{"compound": "diamond cubic Si", "space_group": "Fd-3m", "system": "Zn on Si's site next to interstitial Cu, charge +1, spin 1, about C3v symmetry, nucleus: Si with 4 Si at 2.35 Å, 3.83 Å from the atom with the most spin, mean of 3 alike", "method": "HSE06", "remark": "the ground state is unsure; probably depends on the cell's size; the isotropic part lacks core polarization", "²⁹Si isotropic hyperfine coupling constant [MHz]": -4.90, "A_dip(²⁹Si) (A∥ = A_iso + 2A_dip) [MHz]": -2.51}
{"compound": "the 180° domain wall on (21-30) in wurtzite AlN", "system": "an IDB* with a kink every 2½ cells, whose step moves those kinks, at -1% biaxial strain across the polar axis", "method": "r2SCAN+rVV10", "remark": "not checked against measurements", "wall energy [mJ/m²]": 307.1, "activation energy per unit area for moving the entire domain wall one step [mJ/m²]": 222.9, "field for barrierless sideways motion of the domain wall as a whole at T = 0 K [MV/cm]": 28, "polarisation difference between the two domains separated by the wall [μC/cm²]": 279.4}
{"compound": "gas-phase dissociative ionization e⁻ + Ru(EtCp)Et(CO)2 → Ru(EtCp)(CO)2⁺ (rearranged) + C2H5 + 2 e⁻", "method": "B2GP-PLYP-D3(BJ)//ωB97X-D3(BJ)", "remark": "not checked against measurements", "thermochemical onset at 0 K [eV]": 8.95}
{"compound": "the gas-phase ligand exchange Al(N(CH3)2)3 + BH3 → AlH(N(CH3)2)2 + BH2N(CH3)2", "method": "PW6B95-D3(BJ)//ωB97X-D3(BJ)", "remark": "not checked against measurements", "heat of reaction ΔH at 298 K [kJ mol⁻¹]": -95.5}
{"compound": "beta-Ga2O3", "space_group": "C2/m", "system": "Zn on Ga's site, tetrahedral Ga site, charge -1, no free-carrier scattering, 1e20 defects/cm³, averaged over directions", "method": "HSE06 (partly with r2SCAN force constants) + T-matrix and Boltzmann transport", "remark": "the same calculation in r2SCAN missed its lab check on dopants that give free carriers", "lattice thermal conductivity κ_L at 300 K in the mass-only approximation for defect scattering [W/mK]": 16.2}
{"compound": "hydroxylated monoclinic HfO2(-111), with 2.3 terminal OH and 2.3 bridging OH per nm²", "system": "surface Hf atom (bonded to 6 O, and to Cl of the adsorbate; 1.6 Å below the adsorbate-free surface's top heavy atom; one of 2 alike) beside the adsorbed product of the step O-H* + TaCl5 → O-TaCl4* + HCl, coverage 0.76 per nm²", "method": "PBEsol ΔSCF on r2SCAN+rVV10 geometries", "remark": "its lab check passed, but had no case like this; the product may have lower forms; less sure for a transition metal in a compound", "Hf 4f7/2 CLS relative to the substrate component [eV]": 0.20}
{"compound": "rhodium adatom on molybdenum (110)", "method": "PBEsol", "remark": "the same calculation in r2SCAN+rVV10 missed its lab check on metal adatoms", "E_b of the adatom relative to the free atom (negative = bound) [eV]": -6.810}
{"compound": "alpha-quartz SiO2", "space_group": "P3221", "system": "S on O's site next to S on O's site, charge 0, atom: S with 2 Si at 2.07 to 2.09 Å, part of the defect", "method": "HSE06 ΔSCF on r2SCAN geometries", "remark": "such values missed their lab check, which had only other elements", "S 2p binding energy minus that of sulfur substituting for oxygen in charge state 0 [eV]": -0.10}
{"compound": "reactant complex of the gas-phase reaction CH3C(O)OH + SiH(OSiH3)3 → H2 + Si(OSiH3)3(OC(O)(CH3))", "system": "singlet; second reactant: a molecular model of a hydride; surface modeled: silica", "method": "ωB97X-D3(BJ)", "ΔS(298 K, 1 bar) relative to separated reactants [J/(mol K)]": -160.1, "net charge of the first reactant fragment from Hirshfeld population analysis [e]": 0.03}
{"compound": "clean (110) surface of tungsten", "system": "HfCl4 adsorbed on a full inhibitor layer of 1,3-dimethylimidazol-2-ylidene (bound by IMe → C5H7N2* + ½ H2; 3.4 per nm²), less one molecule per cell,, 1.48 nm² surface unit cell, gas-phase pressure of 10 Pa", "method": "transition-state theory on optB88-vdW//r2SCAN+rVV10", "remark": "not checked against measurements; a better pose may have been missed; with estimated vibrations", "log10 of the equilibrium fractional coverage of the molecular (non-dissociated) precursor state at 250 °C, ignoring its reactions": -6.0}
{"compound": "cubic zinc monoselenide (ZnSe)", "space_group": "F4̄3m", "system": "extrinsic stacking fault (ESF) on (111)", "method": "LDA on r2SCAN geometries", "remark": "not checked against measurements", "planar fault energy [mJ/m²]": 22.2}
{"compound": "RP-phase Sr₂TiO₄ with 1 Ca_Sr per 4 f.u.", "system": "stress-free, space group Cm", "method": "r2SCAN+rVV10", "remark": "not checked against measurements", "average length of the bonds to strontium [angstrom]": 2.652, "smallest nearest-neighbor distance around Sr [angstrom]": 2.416, "effective coordination number (ECoN) of Sr": 8.6, "maximum displacement of strontium atoms from their ideal sites [angstrom]": 0.06, "average length of the bonds to calcium [angstrom]": 2.559, "smallest nearest-neighbor distance around Ca [angstrom]": 2.379}
{"compound": "gaseous YCl3(OMe2)", "method": "PBE0-D3(BJ)", "dipole moment [D]": 6.02, "highest occupied molecular orbital eigenvalue, ε_HOMO [eV]": -8.54, "calculated E_LUMO − E_HOMO [eV]": 7.63, "ZPE [kJ mol⁻¹]": 223.0, "standard molar entropy at 298 K [J/(mol K)]": 466, "harmonic vibrational frequency of the most intense IR band [cm^-1]": 363}
{"compound": "polar o-Hf₀.₅Zr₀.₅O₂ with 6.25% of the cations replaced by Ti", "system": "(001) layer, -2% biaxial strain, one quasi-random Hf₁₅Zr₁₅Ti₂O₆₄ structure, lowest polarization-inversion path found with no constraint on the path, 32 formula units", "method": "HSE06 on r2SCAN+rVV10 geometries", "calculated bandgap energy (at the transition state) [eV]": 4.74}
{"compound": "NH₂/NH-terminated amorphous Si₃N₄ (4.3 NH₂/nm², 4.3 NH/nm²)", "system": "reaction [C5H7O2]* + Ru(C6H6)(chd) → [C5H7O2]Ru(C6H6)* + chd (Ru(C6H6)(chd) = (benzene)(1,3-cyclohexadiene)ruthenium) at a full inhibitor layer of acetylacetone (enol) (bound by Hacac + NH2* → C5H7O2* + NH3; 3.4 per nm²), less one molecule per cell,, 1.16 nm² surface unit cell, gas-phase pressure of 10 Pa", "method": "transition-state theory on rev-vdW-DF2//r2SCAN+rVV10", "remark": "not checked against measurements; from a constrained structure, not a true saddle; its edge-sharing tetrahedra may be unusually reactive; one patch of a glass that a learned potential made; the slab has a lower form; the true top may be higher; with estimated vibrations", "log10 of the site-normalised net rate (s⁻¹) at 150 °C, parallel reactions not considered": -25.4, "log10 of the site-normalised net rate (s⁻¹) at 250 °C, parallel reactions not considered": -20.7, "log10 of the site-normalised net rate (s⁻¹) at 350 °C, parallel reactions not considered": -17.5}
{"compound": "gaseous IrCp(CO)(py)", "system": "name: carbonyl(cyclopentadienyl)(pyridine)iridium", "method": "ωB97M-V//ωB97X-D3(BJ)", "energy of the relaxed cation relative to the cation at the neutral geometry [eV]": -0.20, "energy change of the anion on relaxation from the neutral geometry [eV]": -0.18}
{"compound": "a-HfO₂/a-InGa₃Zn₂O₈ stack", "system": "In atom (bonded to 4 O at 2.09 to 2.36 Å and 1 In at 2.99 Å; 1.9 Å from the defect's centre; 3.5 Å into the amorphous InGa3Zn2O8 from the interface) at an O vacancy (charge 0; 4.1 Å into the amorphous InGa3Zn2O8 from the interface) in a stack", "method": "r2SCAN ΔSCF on HSE06 geometries", "remark": "atoms' shifts narrowly missed their lab check; one small model of the interface; includes a wider rearrangement of the stack", "In 3d core-electron binding energy shift (ΔCEBE), zeroed at the interior average of the amorphous InGa₃Zn₂O₈ film without the defect [eV]": -0.47}
{"compound": "C40 niobium disilicide", "system": "single-crystalline, (112̄0) top surface, in-plane current with I ⟂ [0001], specularity parameter p = 0 at all surfaces", "method": "r2SCAN + a Boltzmann size-effect model", "remark": "not checked against measurements; its bulk resistivity comes from a calculation that missed its lab check", "ρ(295 K) of a square wire, w = h = 5 nm [μΩ-cm]": 78.9, "ρ(295 K) of a square wire, w = h = 10 nm [μΩ-cm]": 58.7, "ρ(295 K) of a square wire, w = h = 20 nm [μΩ-cm]": 48.7}
{"compound": "first intermediate of Si-N bond cleavage by HF₂⁻ in the silicon nitride cluster model SiF₃-NHSi(OH)₃ in aqueous solution", "system": "3 further explicit waters, etchant at 1 mol/L, associative path; at this point: adduct", "method": "ωB97M-V/SMD//B3LYP-D4", "WBI(Si–N_leaving)": 0.77, "q_IAO(central Si) [e]": 2.00, "IAO atomic charge on the departing N atom [e]": -1.23}
{"compound": "gas-phase ion-pair formation e⁻ + Si(NMe2)(OMe)2 → Si(OMe)2⁺ + NMe2⁻ + e⁻", "method": "CCSD(T)//ωB97X-D3(BJ)", "remark": "not checked against measurements", "thermochemical onset at 0 K [eV]": 10.04}
{"compound": "rutile tin(IV) oxide", "system": "In_Sn-V_O, charge +1, atom: Sn with 5 O at 1.95 to 2.04 Å, 2.3 Å from the defect", "method": "PBEsol ΔSCF on r2SCAN geometries", "remark": "such values missed their lab check, which had only other elements", "Sn 3d binding energy shift with respect to the pristine bulk [eV]": 0.78}
{"compound": "the gas-phase dissociative electron attachment e⁻ + Si(SiH3)3 → Si(SiH3)2⁻ + SiH3", "method": "ωB97M-V//ωB97X-D3(BJ)", "remark": "not checked against measurements", "thermochemical onset at 0 K [eV]": 0.59}
{"compound": "gas-phase dissociative ionization e⁻ + GaMe2(NC4H8) → GaMe2⁺ + NC4H8 + 2 e⁻", "system": "ligand: pyrrolidino", "method": "PBE0-D3(BJ)//ωB97X-D3(BJ)", "remark": "not checked against measurements", "thermochemical onset at 0 K [eV]": 9.11}
{"compound": "monoclinic CuAl", "space_group": "C2/m", "system": "hop of a host Al atom into an adjacent Al vacancy, monoclinic cell, β = 125°, initial site 2d (Al), final site 4i (Al, nearest-neighbor distance 2.43 Å, to Cu), separation 2.87 Å, jump vector (0.16, -0.5, -0.04) in units of the lattice vectors", "method": "RPBE + a wind-force scattering model", "remark": "the same calculation in r2SCAN missed its lab check", "wind effective charge–resistivity product K for current along the hop direction (negative if the atom is pushed with the electrons) [μΩ-cm]": -83}